DFT results

Calculations on orthorhombic RhNiY2 (space group Amm2) with r2SCAN meta-GGA yield an yttrium 4d density of states at the Fermi energy per eV per yttrium atom of 0.52, a nickel 3d density of states at the Fermi energy per eV per nickel atom of 0.30 and a rhodium 4d density of states at the Fermi energy per eV per rhodium atom of 0.27. Calculations on cubic MnV3 (space group Pm-3n) with r2SCAN meta-GGA yield a saturation magnetisation μ_0M_s of 0.23 T and a spin polarization at the Fermi level of -32 %. With r²SCAN+rVV10, we obtain for orthorhombic NpLiRbTe3 (space group Cmcm) an electric field gradient Vzz at Rb of 0.66 ×10²¹ V/m², a (Vxx − Vyy)/Vzz at the Rb site of 0.05, a Rb NQCC (absolute value) of 2.12 MHz, a highest Rb NQR frequency of 1.06 MHz, an electric field gradient Vzz at Li of -0.037 ×10²¹ V/m² and a (Vxx − Vyy)/Vzz at the Li site of 0.79. Calculations on monoclinic TlNa3K2Cl6 (space group C2/m) with r²SCAN + SOC yield a SOC-corrected r2SCAN band gap of 3.81 eV.